{"compound": "InAl5", "space_group": "P2/m, #10", "system": "+2.4% [001] uniaxial strain, lateral dimensions fixed", "method": "DFT (PBE)", "remark": "doubtful", "density of states within about 0.2 eV of the Fermi level [states/eV per atom]": 0.372, "energy relative to the unstrained cell [meV/atom]": 4.508}
{"compound": "TiS", "space_group": "P-6m2", "system": "+2% uniaxial strain along [0001]", "method": "r2SCAN meta-GGA", "remark": "doubtful", "density of states within about 0.2 eV of the Fermi level [states/eV per atom]": 0.155}
{"compound": "FePd6In", "space_group": "P4/mmm", "method": "DFT (PBE)", "density of states within about 0.2 eV of the Fermi level [states/eV per atom]": 0.719, "spin polarisation near the Fermi level [%]": -19.28, "largest spin moment on one atom [μB]": 3.376}
{"compound": "Hf2Rh3Zn3", "space_group": "P4mm, #99", "system": "+1.5% biaxial strain parallel to (001), zero out-of-plane strain", "method": "DFT (PBE)", "density of states within about 0.2 eV of the Fermi level [states/eV per atom]": 0.471, "energy relative to the unstrained cell [meV/atom]": 6.298, "mean in-plane stress, positive in tension [GPa]": 4.284}